clean W(110), surface W atom (bonded to 10 W, and to Cl of the adsorbate; level with the adsorbate-free surface's top heavy atom; one of 7 alike) beside reacted WCl5 (split into Cl3W (on W) and 2 × Cl (on W)), θ = 0.88 nm⁻² by RPBE ΔSCF on r2SCAN+rVV10 geometries (remark: its lab check passed, but had no case like this; other products may be lower) -> core-level W 4f7/2 binding energy (from the Fermi level, calibrated to one measured line) 31.20 eV, core-level W 4f7/2 binding-energy shift (relative to the substrate's own line) -0.19 eV